TiMo2Ga2 (P4/mbm) by MACE-MPA-0 (machine-learned potential) -> elastic constant C44 115.5 GPa, Poisson's ratio (Hill average) 0.314, longitudinal speed of sound in a polycrystal 6.115 km/s, transverse speed of sound in a polycrystal 3.183 km/s, elastic Debye temperature 426.3 K
AuGaZr₄ (P4/mcc) by PET-OMat-S (machine-learned potential) -> elastic constant C44 41.60 GPa, Poisson's ratio (Hill average) 0.407, longitudinal speed of sound in a polycrystal 3.949 km/s, transverse speed of sound in a polycrystal 1.561 km/s, elastic Debye temperature 191.2 K
CoNi₃ (P4/mmm) by PET-OMat-S (machine-learned potential) -> elastic constant C44 131.5 GPa, Poisson's ratio (Hill average) 0.290, longitudinal speed of sound in a polycrystal 5.997 km/s, transverse speed of sound in a polycrystal 3.260 km/s, elastic Debye temperature 490.2 K
IrRu₅ (P-62m) by PET-OMat-S (machine-learned potential) -> elastic constant C44 152.2 GPa, Poisson's ratio (Hill average) 0.260, longitudinal speed of sound in a polycrystal 6.264 km/s, transverse speed of sound in a polycrystal 3.570 km/s, elastic Debye temperature 491.6 K